## Ca2Ir5InB2 [P4/mbm]
r²SCAN results
electrons per atom (filled shells, B 2p): 2.6
band centre from the Fermi level (filled shells, B 2p): -4.73 eV

## SnCoMgO$_{4}$ [Imma]
r2SCAN+U results
mean Bader basin volume (Mg): 5.5 Å³
mean Bader basin volume (Co): 9.2 Å³
mean Bader basin volume (Sn): 9.7 Å³
mean Bader basin volume (O): 14.3 Å³

## BiEu$_{2}$H [P4/nmm]
r2SCAN+rVV10 results
site moments (Bi): -0.12 μB

## Cr$_{3}$FrS$_{5}$ [C2/m]
r²SCAN results
volume: 20.6 Å³/atom